Computed values

| crystal | symmetry | case | method | remark | result |
|---|---|---|---|---|---|
| diamond cubic Si | No. 227 | Pd interstitial, neutral, 1e20 defects/cm³ | HSE06 (partly with r2SCAN force constants) + T-matrix and Boltzmann transport | the same calculation in r2SCAN missed its lab check; rough, as an atom is too loosely held to be harmonic | mean phonon scattering rate at 1 THz due solely to defect-induced IFC changes 0.52 ns⁻¹; mean phonon scattering rate at 1.5 THz due solely to defect-induced IFC changes 3.8 ns⁻¹; mean phonon scattering rate at 2 THz due solely to defect-induced IFC changes 25 ns⁻¹; mean phonon scattering rate at 3 THz due solely to defect-induced IFC changes 270 ns⁻¹; mean phonon scattering rate at 4 THz due solely to defect-induced IFC changes 110 ns⁻¹; mean phonon scattering rate at 6 THz due solely to defect-induced IFC changes 39 ns⁻¹ |
| planar-constrained hexagonal h-AlN with 16.7% of the cations replaced by B and 16.7% by Lu | - | stress-free, one quasi-random Al32B8Lu8N48 cell | r2SCAN+rVV10 | - | effective coordination number (ECN) of N 2.7; mean bond length at N sites 1.749 Å |
| InGaZnO4 | No. 10 | Zn antisite on the Ga site neighboring a Li-for-Zn substitution, Ga and Zn ordered in rows, charge -1, spin 1/2, about C1 symmetry, nucleus: In with 6 O at 2.14 to 2.25 Å, 3.11 Å from the atom with the most spin | PBEsol on HSE06 geometries | the isotropic part lacks core polarization | isotropic hyperfine coupling constant a_iso for ¹¹⁵In -18.8 MHz; anisotropic ¹¹⁵In hyperfine interaction constant b (A∥ = a + 2b) -0.23 MHz |
| La diffusion along the coincidence interface of Rh(111) with Al-terminated α-Al2O3(0001) | - | matched at 3:1 surface cells, rotated by 30°, Al2O3 strained by -2.2% and -2.2% | PBEsol | the same calculation in r2SCAN missed its lab check; an idealized interface; the cell's two interfaces act on each other across the thin layer | ΔE_sub of La relative to the most stable La state there 0.62 eV; energy of the La_Rh–v_Rh pair above the most favourable La configuration there 0.00 eV |
| SiO2 on Si(001) | - | added S atom (bonded to 1 Si at 2.12 Å; 2.6 Å into the amorphous SiO2 from the interface) at a Si dangling bond (backed by three O) with added S (charge 0; spin moment 1 μB; 2.9 Å into the amorphous SiO2 from the interface) in a stack | HSE06 | one small model of the interface | S IAO charge (ground state) -0.18 e |
| α-cristobalite SiO2(101) surface with 4.9 single silanol groups per nm² | - | C atom (in a molecule with no bond to the surface; bonded to H, C and 2 Co) of intact adsorbed dicobalt hexacarbonyl tert-butylacetylene, coverage 0.61 per nm² | HSE06 ΔSCF on r2SCAN+rVV10 geometries | not checked against measurements | core-level C 1s binding-energy shift (relative to C bonded to H, C and 2 Co in gaseous CCTBA) -0.47 eV |
| surface-fluorinated α-Al2O3(0001), 10.2 F nm⁻² | - | reaction Al(HCOO)* + F* + HCOOH(g) → Al(HCOO)2* + HF(g) at a top Al atom (originally bonded to 3 F and 3 O), in a rebuilt form of the surface, 1.37 nm² cell | RPBE//r2SCAN+rVV10 | not checked against measurements; the surface has many rebuilt forms, and lower ones may exist | reaction energy of the ligand's uptake 0.18 eV |
| Cr at the Ru(0001)/TiN(111) coincidence interface with N-terminated TiN | - | one solute atom per 1.01 nm², matched at 16:13 surface cells, rotated by 13.9°, TiN strained by 0.3% and 0.3% | RPBE | not checked against measurements; an idealized interface, with no sites tried inside the TiN | lowest segregation energy, referenced to a substitutional site in bulk Ru (negative values favour segregation) -0.82 eV |
| TiN | No. 225 | Ir diffusion by exchange with a vacancy, on N's site, paired with a vacancy of N, rich limits set by the pure elements or spontaneous vacancies, ignoring other compounds | optB86b-vdW on r2SCAN geometries | the same calculation in r2SCAN missed its lab check; diffusion in real samples may be far faster | activation energy of diffusion with equilibrium vacancies, Ti-rich 3.11 eV; activation energy of diffusion with equilibrium vacancies, N-rich 5.62 eV |
| gas-phase oxidative addition of H2S to Ni(CO)3 to form NiH(SH)(CO)3 | - | - | transition-state theory with Eckart tunneling on CCSD(T)//ωB97X-D3(BJ) | the same calculation in ωB97M-V missed its lab check on rates; a large T1 diagnostic; may be far slower at low pressure; its basis overbinds saddles with such heavy atoms, so the barrier is probably too low | log₁₀ of the second-order rate constant (cm³ molecule⁻¹ s⁻¹) in the infinite-pressure limit at 100 °C -24.7; log₁₀ of the second-order rate constant (cm³ molecule⁻¹ s⁻¹) in the infinite-pressure limit at 200 °C -22.2; log₁₀ of the second-order rate constant (cm³ molecule⁻¹ s⁻¹) in the infinite-pressure limit at 300 °C -20.6; log₁₀ of the second-order rate constant (cm³ molecule⁻¹ s⁻¹) in the infinite-pressure limit at 400 °C -19.4 |
| wurtzite GaN with Ca on 8.33% of the cation sites and Zr on 8.33% of the cation sites | - | (0001) film at 0% biaxial strain, one quasi-random Ga40Ca4Zr4N48 cell, uniform polarization reversal through the layered hexagonal structure | HSE06 on r2SCAN+rVV10 geometries | - | calculated VBM–CBM gap (at the transition state) 2.7 eV |
| wurtzite GaN | - | Ga vacancy defect neighboring a Mg-for-Ga substitution, net spin 2 μB at charge +2 and 1 μB at charge +1 | DD-r2SCAN | the same atoms are lower as another defect; such values missed their lab check | E(q = +2, R_eq of q = +1) − E(q = +2, R_eq of q = +2) 0.71 eV; dimensionless Huang–Rhys coupling constant S for the defect relaxing in charge state +2 from its charge +1 geometry 18; effective vibrational energy ħΩ of the charge +2 state along the +2/+1 configuration coordinate 34 meV; E(q = +1, R_eq of q = +2) − E(q = +1, R_eq of q = +1) 0.68 eV; dimensionless Huang–Rhys coupling constant S for the defect relaxing in charge state +1 from its charge +2 geometry 17; effective vibrational energy ħΩ of the charge +1 state along the +2/+1 configuration coordinate 34 meV |